First-principles data

r²SCAN+rVV10 predicts that In-site Si in Al2GaInO6 [R3m] (1 in 4) (remark: doubtful) has a ΔE_sub of -0.77 eV.